ωB97M-V/SMD//B3LYP-D4 predicts that the third transition state in the aqueous cleavage of the Si-O bond of Si(OH)2F-OH by HF (3 further explicit waters, etchant at 1 mol/L, associative path; at this point: Si-O breaks) has a Wiberg index of the scissile Si–O bond to the leaving group of 0.20, an IAO charge on the central Si atom of 2.01 e and a leaving O atom charge (IAO) of -0.77 e.